Computed values

Formula & Symmetry & System & Method & Remark & Result \\
\hline
Fe2ZrGa2 & I4/mmm & - & PET-OMat-S (machine-learned potential) & - & ΔH$_{f}$ -0.26 eV per atom \\
InAlB$_{2}$P$_{4}$ & #156 & - & RPA@r2SCAN & - & ΔH$_{f}$ -0.13 eV per atom \\
Fr$_{2}$PdF$_{5}$ & #123 & (001)-plane biaxial strain: +1%, cell clamped out of plane & PET-MAD-S 1.6 (machine-learned potential) & - & energy relative to the unstrained structure 0.786 meV/atom; mean in-plane stress σ$_{∥}$ (positive = tensile) 0.573 GPa \\
HfZrVS$_{6}$ & #8 & AFM, alternating (110) planes & rVV10 & - & mass per unit volume 4.438 g/cc; average nearest-neighbour interatomic distance 2.471 angstrom \\
NiPt & Amm2 & +1% uniaxial strain along [001], other dimensions held & r²SCAN & - & average nearest-neighbour interatomic distance 2.585 angstrom; smallest first-neighbour distance of platinum 2.564 angstrom; largest Pt–ligand distance in the first coordination shell 2.840 angstrom \\
Pd$_{5}$Co$_{2}$Sn & #139 & - & GGA-PBEsol & without LO-TO splitting & highest optical phonon frequency at Γ 239 cm⁻¹ \\
Ba$_{2}$IrS$_{6}$ & #225 & - & HSE & - & calculated band gap E$_{g}$ 0.00 eV \\
RhPtNiGa & #216 & biaxially strained by +1.5% in the (110) plane & GGA-PBEsol & - & volume per atom 13.4 Å³/atom \\
Pb$_{2}$CdSnS$_{4}$ & #25 & - & TASK & doubtful: the gap is so narrow that the bands may be inverted & average electron effective mass 0.30 mₑ \\
NiAgPd$_{2}$In$_{2}$ & #156 & - & r²SCAN & - & a 4.492 angstrom; c lattice constant 5.567 angstrom; mass per unit volume 10.40 g/cc; average nearest-neighbour interatomic distance 2.691 angstrom; smallest first-neighbour distance of silver 2.734 angstrom; largest Ag–ligand distance in the first coordination shell 3.146 angstrom \\
Cs$_{2}$BaF$_{4}$ & #139 & - & vdW-DF-cx & - & volume per atom 27.0 Å³/atom \\
Fe$_{3}$PdPtNi$_{7}$ & #47 & - & GGA-PBEsol & - & net magnetization 1.17 Bohr magnetons per atom \\
C22H32Te4 & P-1 & - & r2SCAN+D3(BJ)-ATM & - & average electron effective mass 2.50 mₑ \\
LiAgPb2Cl6 & R3 & - & MS1 & doubtful: it includes the strain energy of another functional's geometry & ΔH$_{f}$ -1.13 eV per atom \\
Ca$_{2}$PdGa$_{3}$Al$_{4}$ & #115 & - & PET-OMat-S (machine-learned potential) & - & elastic modulus C$_{44}$ 26.33 GPa; Voigt-Reuss-Hill Poisson ratio ν$_{VRH}$ 0.308; polycrystalline longitudinal elastic wave velocity v$_{l}$ 4.821 km/s; polycrystalline transverse sound velocity 2.538 km/s; Debye temperature (elastic) 311.5 K \\
chalcopyrite CuBS$_{2}$ & - & shear strain of +2.25% between the [110] and [001] directions & PET-MAD-S 1.6 (machine-learned potential) & - & energy relative to the unstrained structure 1.770 meV/atom; shear stress component 1.768 GPa \\